compound, space group, system, theory, result
Y2Si3Ge3, C2/m, -, r2SCAN+SOC, density of electronic states g(E) within roughly 0.4 eV on either side of the Fermi level 0.327 states/eV per atom
MgRuNiGa, "F-43m, No. 216", "neutral Ni-on-Ru antisite, 32 atoms/cell", DFT (LDA), density of electronic states g(E) within roughly 0.4 eV on either side of the Fermi level 0.425 states/eV per atom
Cu8In3Sn, "P3m1, No. 156", "neutral vacancy on the In sublattice (next to 12 Cu, 1 In and 3 Sn), 36 atoms/cell", WC, density of electronic states g(E) within roughly 0.4 eV on either side of the Fermi level 0.287 states/eV per atom
Fe3Ni, "P2/m, No. 10", "Co substituting for Fe (8-fold site), 16.7% Co substitution", r2SCAN+rVV10, density of electronic states g(E) within roughly 0.4 eV on either side of the Fermi level 0.640 states/eV per atom; spin polarisation in the vicinity of the Fermi level -59.55 %; cell spin magnetic moment 17.5 μ_B; maximum local spin moment 2.937 μ_B
Sb2AsS2, "C2/m, No. 12", "Ga substituting for As, 25% Ga substitution", rVV10, density of electronic states g(E) within roughly 0.4 eV on either side of the Fermi level 0.064 states/eV per atom
W3Mo, "C2/m, No. 12", "Pb substituting for Mo, 1 out of 8", DFT-PBEsol, density of electronic states g(E) within roughly 0.4 eV on either side of the Fermi level 0.494 states/eV per atom
MgPtPdAg, "Pmmm, No. 47", -, r2SCAN+SOC, density of electronic states g(E) within roughly 0.4 eV on either side of the Fermi level 0.382 states/eV per atom
Ti15WSn4C8P4, "P3m1, No. 156", -, r2SCAN+SOC, density of electronic states g(E) within roughly 0.4 eV on either side of the Fermi level 0.362 states/eV per atom
HfZrGe2As2, "P4mm, No. 99", -, TASK, density of electronic states g(E) within roughly 0.4 eV on either side of the Fermi level 0.279 states/eV per atom
PtAuB2, "F222, No. 22", -, DFT (LDA), density of electronic states g(E) within roughly 0.4 eV on either side of the Fermi level 0.289 states/eV per atom
Sn7Ge4Si, "P3m1, No. 156", -, optB86b-vdW, density of electronic states g(E) within roughly 0.4 eV on either side of the Fermi level 0.128 states/eV per atom
GeSi3C, "R3m, No. 160", "Ga substituting for Si (site 3 of 6), 1 out of 18", r2SCAN+rVV10, density of electronic states g(E) within roughly 0.4 eV on either side of the Fermi level 0.101 states/eV per atom